Computed values

GGA-PBEsol run on WMoCrC3 in #174, substitutional nickel on the chromium site, 1 in 6 finished: D(E) averaged from about 0.4 eV below to about 0.4 eV above E_F = 0.359 states/eV per atom
rev-vdW-DF2 run on Nb5WC2N4 in #44, substitutional titanium on the niobium site (site 1 of 3), 1 in 10 finished: D(E) averaged from about 0.4 eV below to about 0.4 eV above E_F = 0.389 states/eV per atom
GGA-PBEsol run on Ti6InBi in #38, neutral titanium vacancy defect (site 3 of 4), 32-atom cell finished: D(E) averaged from about 0.4 eV below to about 0.4 eV above E_F = 1.281 states/eV per atom
HISS run on VW2GeSi5 in I4mm finished: D(E) averaged from about 0.4 eV below to about 0.4 eV above E_F = 0.185 states/eV per atom
HSEsol run on Y3PtZn2 in P-3m1, neutral Y vacancy (8-fold site), 36-atom cell finished: D(E) averaged from about 0.4 eV below to about 0.4 eV above E_F = 0.507 states/eV per atom
GGA-PBEsol run on Fe7Ir in #123 finished: D(E) averaged from about 0.4 eV below to about 0.4 eV above E_F = 0.889 states/eV per atom, spin polarization near the Fermi level = 19.65 %, max. atomic spin moment m_s = 2.521 μB
LDA run on YPdAu4 in #160, substitutional cadmium on the gold site (6-fold site), 25% Cd finished: D(E) averaged from about 0.4 eV below to about 0.4 eV above E_F = 0.414 states/eV per atom
r²SCAN run on CaMgAg5 in I-4m2, Au substituting for Mg, 1 in 4 finished: D(E) averaged from about 0.4 eV below to about 0.4 eV above E_F = 0.338 states/eV per atom
GGA-PBEsol run on ScAuGa in #187, substitutional silicon on the gallium site, 1 in 12 (remark: doubtful) finished: D(E) averaged from about 0.4 eV below to about 0.4 eV above E_F = 0.522 states/eV per atom
r²SCAN run on MgCuSnS4 in #74, substitutional zinc on the magnesium site, 1 in 4 finished: D(E) averaged from about 0.4 eV below to about 0.4 eV above E_F = 0.635 states/eV per atom
r2SCAN+SOC run on La3Ru in #62, substitutional zirconium on the lanthanum site (site 1 of 2), 4.17% Zr finished: D(E) averaged from about 0.4 eV below to about 0.4 eV above E_F = 1.103 states/eV per atom
LDA run on Nb10Si7 in #162, neutral native niobium interstitial, 34-atom cell (remark: doubtful: the average over energy may be far from the value at the Fermi level itself, and can even change the other way) finished: D(E) averaged from about 0.4 eV below to about 0.4 eV above E_F = 0.525 states/eV per atom
optPBE-vdW run on La2Cu4As3 in I-4m2 finished: D(E) averaged from about 0.4 eV below to about 0.4 eV above E_F = 0.474 states/eV per atom
HSE run on HfTi4Mo3Si8 in #25 finished: D(E) averaged from about 0.4 eV below to about 0.4 eV above E_F = 0.379 states/eV per atom
r²SCAN run on La2RhAu3Zn4 in #115 finished: D(E) averaged from about 0.4 eV below to about 0.4 eV above E_F = 0.577 states/eV per atom
GGA-PBEsol run on VMoO5 in #85, substitutional lutetium on the molybdenum site, 1 in 4 (remark: doubtful: the average over energy may be far from the value at the Fermi level itself, and can even change the other way) finished: D(E) averaged from about 0.4 eV below to about 0.4 eV above E_F = 0.156 states/eV per atom
SG4 run on LaIr2Ga2 in I4/mmm finished: D(E) averaged from about 0.4 eV below to about 0.4 eV above E_F = 0.464 states/eV per atom
r²SCAN run on TiTaPtAl3 in Amm2, Au substituting for Pt, 1 in 6 finished: D(E) averaged from about 0.4 eV below to about 0.4 eV above E_F = 0.423 states/eV per atom
rev-vdW-DF2 run on ordered MoS0.5TeSe0.5 in #6 finished: D(E) averaged from about 0.4 eV below to about 0.4 eV above E_F = 0.351 states/eV per atom, energy relative to the composition-weighted average of Mo2STe3 and Mo2SSe3 in their Pm forms = -37.93 meV per atom
r2SCAN+rVV10 run on MgVCo2 in P4/mmm, neutral Mg vacancy, 32-atom cell (remark: doubtful) finished: D(E) averaged from about 0.4 eV below to about 0.4 eV above E_F = 0.609 states/eV per atom, spin polarization near the Fermi level = 15.04 %, net spin magnetic moment per cell = 10.18 μB, max. atomic spin moment m_s = 1.117 μB
r²SCAN run on NbW6Mo5 in #71, neutral molybdenum vacancy defect (site 1 of 3), 24-atom cell finished: D(E) averaged from about 0.4 eV below to about 0.4 eV above E_F = 0.519 states/eV per atom
mBEEF run on NbRhAs2 in Pnma finished: D(E) averaged from about 0.4 eV below to about 0.4 eV above E_F = 0.453 states/eV per atom
SG4 run on BaLa5Sb6 in C2/m finished: D(E) averaged from about 0.4 eV below to about 0.4 eV above E_F = 0.528 states/eV per atom
GGA-PBEsol run on SrAs3 in #12, substitutional germanium on the arsenic site (6-fold site), 4.17% Ge finished: D(E) averaged from about 0.4 eV below to about 0.4 eV above E_F = 0.153 states/eV per atom